DFT results

* RuAg2CuO4 [P2/m]: PBEsol DOS within ~0.2 eV of E_F 0.374 states/eV per atom, near-E_F spin polarization -11.86 %, maximum site-projected spin moment 1.145 Bohr magnetons
* Hf2Ir2Co2InSn [P-4m2], with the lattice vectors of Hf2Ir2Co2ZnIn: r²SCAN DOS within ~0.2 eV of E_F 0.242 states/eV per atom, near-E_F spin polarization 98.29 %, maximum site-projected spin moment 1.478 Bohr magnetons